We ran LDA on Se substituting for S (next to 2 Ta and 1 W) in Ta3WS6Te2 in P1 (1 in 24) (remark: doubtful: it includes the strain energy of another functional's geometry) and found that its ΔE_sub is 0.76 eV.
We ran r²SCAN on molybdenum incorporated on the vanadium sublattice (Mo_{V}) in Ca2VN3 in Cmc2_1 (1 of 6 replaced) and found that its ΔE_sub is 1.89 eV.
We ran MACE-MPA-0+D3(BJ) (machine-learned potential) on phosphorus incorporated on the oxygen sublattice (P_{O}) (next to 2 Al) in tristrontium aluminate in I4/mmm (1 of 24 replaced) and found that its ΔE_sub is 7.70 eV.
When gallium incorporated on the germanium sublattice (Ga_{Ge}) (site 7 of 7) in Ge7Si5C2 in R3m (1 of 21 replaced) is calculated with HSE06, the ΔE_sub is 0.39 eV.
We ran vdW-DF on Ca substituting for Mg in Rb2MgMnF6 in Fm-3m (1 in 4) (remark: doubtful: it includes the strain energy of another functional's geometry) and found that its ΔE_sub is -1.13 eV.
When arsenic incorporated on the antimony sublattice (As_{Sb}) (site 6 of 8) in In2Ga3Al3Sb8 in P1 (1 of 16 replaced) is calculated with r2SCAN+D3(BJ) (remark: doubtful: it includes the strain energy of another functional's geometry), the ΔE_sub is -0.23 eV.
We ran PET-OMat-S (machine-learned potential) on aluminum incorporated on the zinc sublattice (Al_{Zn}) in LaPt4Zn in Cmmm (1 of 6 replaced) and found that its ΔE_sub is -1.12 eV.
When selenium incorporated on the sulfur sublattice (Se_{S}) (site 4 of 4) in TaS4 in C2/c (1 of 32 replaced) is calculated with r2SCAN+D3(BJ)-ATM, the ΔE_sub is 0.28 eV.
We ran GGA-PBEsol on cadmium incorporated on the gallium sublattice (Cd_{Ga}) in Y3GaO in Cmcm (1 of 6 replaced) and found that its ΔE_sub is 0.81 eV.
When antimony incorporated on the iridium sublattice (Sb_{Ir}) in CoSb2-type iridium pernitride (1 of 16 replaced) is calculated with HSE06 (remark: doubtful: it includes the strain energy of another functional's geometry), the ΔE_sub is 1.77 eV.
When iron incorporated on the aluminum sublattice (Fe_{Al}) (next to 6 Al, 3 Co, 2 Rh and 3 Ru) in RuRhCoAl3 in P3m1 (1 of 18 replaced) is calculated with r2SCAN+rVV10 (remark: doubtful: it includes the strain energy of another functional's geometry), the ΔE_sub is 1.41 eV.
We ran r2SCAN+SOC on indium incorporated on the gallium sublattice (In_{Ga}) (site 2 of 3) in Ca2Zn3Ga4Si in C222 (1 of 12 replaced) (remark: doubtful: it includes the strain energy of another functional's geometry) and found that its ΔE_sub is 0.23 eV.
We ran GGA-PBEsol on sodium incorporated on the cesium sublattice (Na_{Cs}) in cubic cesium potassium antimonide (1 of 8 replaced) and found that its ΔE_sub is 0.47 eV.
We ran r²SCAN on mercury incorporated on the cadmium sublattice (Hg_{Cd}) (site 4 of 7) in Cd7S6Se in P1 (1 of 14 replaced) and found that its ΔE_sub is 1.21 eV.
When Zr substituting for Ti in TiRhCuSn in F-43m (1 in 8) is calculated with r2SCAN+SOC, the ΔE_sub is -0.29 eV.
When Co substituting for Si in FeSi-type RuSi in P213 (1 in 16) is calculated with r²SCAN, the ΔE_sub is 2.36 eV.